Simulation summary

| compound | symmetry | system | theory | result |
|---|---|---|---|---|
| Ta2C | P-3m1, #164 | Os diffusion by exchange with a vacancy, Ta-site substitutional–vacancy pair, vacancy also on the Ta site | r²SCAN | magnetic moment of Os in the lowest-energy state 0 μB; defect relaxation volume in the ground state -6.3 Å^3; shortest Os-C distance in the lowest-energy state 2.12 Å |
| Ti2AlN | P63/mmc, #194 | diffusion of interstitial Os | r²SCAN | magnetic moment of Os in the lowest-energy state 0 μB; defect relaxation volume in the ground state 12.2 Å^3; shortest Os-Al distance in the lowest-energy state 2.30 Å; shortest Os-Ti distance in the lowest-energy state 2.58 Å |